{"formula": "InSbSeTe2", "case": "freestanding sheet", "xc": "DFT-LDA", "remark": "doubtful: it includes the strain energy of another functional's geometry", "mixing energy relative to isostructural InSbTe3 and InSbSe3 sheets [meV/atom]": 21.76}